Simulation summary

Ge, Li$_{\mathrm{Ge}}$ center by HSE06 (remark: an unsure finite-size correction; spin-orbit coupling matters here, and is left out; may be too deep; a charge may not be stable; this method missed its lab check) => transition level above valence band (-1/-2) 0.39 eV, transition level below conduction band (-1/-2) 0.37 eV, transition level above valence band (-2/-3) 0.62 eV, transition level below conduction band (-2/-3) 0.14 eV
monoclinic ZrO$_{2}$, Pd$_{\mathrm{Zr}}$ center, spin magnetic moments of 0 and 1 μB in charge states -2 and -3, respectively by DD-r2SCAN => transition level above valence band (-2/-3) 4.48 eV, transition level below conduction band (-2/-3) 1.53 eV
ZrHfO$_{4}$ (Cmmm, no. 65), La$_{\mathrm{Zr}}$ center by r2SCAN with HSE06 band edges + a polaron self-interaction correction (remark: less sure for a partly filled d or f shell; the carriers may be the host's own; a charge may not be stable; the host's gap may be too narrow; this method missed its lab check) => transition level above valence band (+1/0) 0.49 eV, transition level below conduction band (+1/0) 4.81 eV
cubic AlGa$_{7}$As$_{8}$ (F$\bar{4}$3m, no. 216), Rh$_{\mathrm{Al}}$ center, alloy with an ordered atomic arrangement by DD-RSH-CAM (remark: spin-orbit coupling matters here, and is left out; less sure for a partly filled d or f shell; a charge may not be stable) => transition level above valence band (-1/-2) 1.51 eV, transition level below conduction band (-1/-2) 0.20 eV
Si, (In$_{\mathrm{Si}}$–In$_{\mathrm{Si}}$) defect complex, most stable configuration of each charge state by r²SCAN => transition level above valence band (0/-1) 0.57 eV, pressure coefficient of the transition level's height above the valence band (0/-1) -2 meV/GPa, pressure coefficient of the transition level's depth below the conduction band (0/-1) -16 meV/GPa
zinc-blende CdTe (F-43m), As on Cd's site by r2SCAN+rVV10 with HSE06 band edges + a polaron self-interaction correction (remark: spin-orbit coupling matters here, and is left out) => transition level above valence band (+1/0) 1.10 eV, transition level below conduction band (+1/0) 0.48 eV
cubic Zn$_{3}$MgSe$_{4}$ (P$\bar{4}$3m, no. 215), Al$_{\mathrm{Mg}}$ center, alloy with an ordered atomic arrangement by r2SCAN with HSE06 band edges + a hydrogenic model with r2SCAN's band mass (remark: the host's gap may be too narrow; this method missed its lab check) => transition level above valence band (+1/0) 2.61 eV, transition level below conduction band (+1/0) 0.03 eV
tetragonal AlInP$_{2}$ (P$\bar{4}$m2, no. 115), C$_{\mathrm{i}}$ center by r2SCAN with HSE06 band edges (remark: a lower state may be missing) => transition level above valence band (+1/0) 1.05 eV, transition level below conduction band (+1/0) 1.21 eV, transition level above valence band (0/-1) 1.45 eV, transition level below conduction band (0/-1) 0.82 eV
cubic diamond (C), (N$_{\mathrm{C}}$–Mg$_{\mathrm{C}}$) defect complex, most stable configuration of each charge state by HSE06 => transition level above valence band (0/-1) 2.14 eV, pressure coefficient of the transition level's height above the valence band (0/-1) 1 meV/GPa, pressure coefficient of the transition level's depth below the conduction band (0/-1) 4 meV/GPa
La atom inserted into amorphous GeO$_{2}$, most stable site in each amorphous cell, cell-averaged by HSE06 on r2SCAN geometries (remark: not checked against measurements; a learned potential made the glass; charge or spin leaves the guest in some cells) => transition level above valence band (+1/0) 4.78 eV
GaP, Be$_{\mathrm{Ga}}$ center by r2SCAN with HSE06 band edges + a hydrogenic model with r2SCAN's band mass (remark: this method missed its lab check) => transition level above valence band (0/-1) 0.06 eV, transition level below conduction band (0/-1) 2.20 eV; vs expt.: GaP (zincblende, F-43m): defect level above the valence band = 0.056 eV (for Be, acceptor, Ga site), defect level above the valence band = 0.0566 eV (for Be, acceptor, Ga site)
corundum-type Ga$_{2}$O$_{3}$, P$_{\mathrm{O}}$ center by HSE06 (remark: the host's gap may be too narrow; not checked against measurements) => transition level above valence band (+5/+3) 2.62 eV, transition level below conduction band (+5/+3) 2.01 eV
2H-MoSe$_{2}$ (P6$_{3}$/mmc, no. 194), Sr$_{\mathrm{Mo}}$ center by r2SCAN+rVV10 with HSE06 band edges (remark: not converged with the cell's size) => transition level above valence band (0/-1) 0.16 eV, transition level below conduction band (0/-1) 1.24 eV, transition level above valence band (-1/-2) 0.95 eV, transition level below conduction band (-1/-2) 0.45 eV
β-Si3N4 (P63/m), Hf on Si's site next to a vacancy of N, in its lowest form at each charge by HSE06 (remark: not checked against measurements) => transition level above valence band (+1/0) 2.15 eV, pressure coefficient of the transition level's height above the valence band (+1/0) 9 meV/GPa, pressure coefficient of the transition level's depth below the conduction band (+1/0) 5 meV/GPa
Co atom inserted into amorphous Y$_{2}$O$_{3}$, most stable site in each amorphous cell, cell-averaged by HSE06 on r2SCAN geometries (remark: not checked against measurements; a learned potential made the glass; charge or spin leaves the guest in some cells) => transition level above valence band (0/-1) 4.33 eV
an adatom of In on free-standing monolayer GaSe by r2SCAN+rVV10 (remark: such values missed their lab check) => transition level above valence band (+1/0) 1.95 eV, transition level below conduction band (+1/0) 0.64 eV, transition level relative to the vacuum level (+1/0) -4.13 eV, transition level above valence band (0/-1) 2.10 eV, transition level below conduction band (0/-1) 0.49 eV, transition level relative to the vacuum level (0/-1) -3.99 eV